According to Boltzmann equation in the hybrid HSE06, MgCu<sub>2</sub>SiSe<sub>2</sub>S<sub>2</sub> (space group C2, no. 5) has a HSE06 BTE fraction of phonon thermal conductivity arising from intermode tunneling at 300 K of 2.67 %, a κ<sub>L</sub> anisotropy (max/min) at 300 K from the HSE06 phonon BTE of 1.15, a κ<sub>L</sub> along the lowest-κ direction at 300 K (HSE06, BTE) of 3.92 W/(m K), a mode-averaged relative phonon linewidth ⟨Γ/ω⟩ (HSE06 + BTE, 300 K) of 2.99 % and an average lattice thermal conductivity at 300 K (HSE06) of 4.2 W/(m K). According to Boltzmann equation in the hybrid HSE06, AlSrGeBO<sub>6</sub> (space group P2<sub>1</sub>/c, no. 14) has a HSE06 BTE fraction of phonon thermal conductivity arising from intermode tunneling at 300 K of 12.83 %, a lattice thermal conductivity anisotropy κ<sub>max</sub>/κ<sub>min</sub> at 300 K (HSE06) of 1.3, a κ<sub>L</sub> along the lowest-κ<sub>L</sub> direction (HSE06, 300 K) of 3.51 W/(m K), a mode-averaged phonon linewidth normalized by frequency at 300 K with the HSE06 hybrid functional of 1.6 % and an average lattice thermal conductivity at 300 K from the Boltzmann transport equation (HSE06) of 4.10 W/(m K). At the Boltzmann equation in the hybrid HSE06 level, monoclinic hafnium molybdate (space group C2/c, no. 15) shows a HSE06 BTE fraction of phonon thermal conductivity arising from intermode tunneling at 300 K of 16.39 %, a κ<sub>L</sub> anisotropy (max/min) at 300 K from the HSE06 phonon BTE of 1.56, a κ<sub>L</sub> along the lowest-κ<sub>L</sub> direction (HSE06, 300 K) of 1.90 W/(m K), a mode-averaged relative phonon linewidth ⟨Γ/ω⟩ (HSE06 + BTE, 300 K) of 2.62 % and an average lattice thermal conductivity at 300 K from the Boltzmann transport equation (HSE06) of 2.47 W/(m K).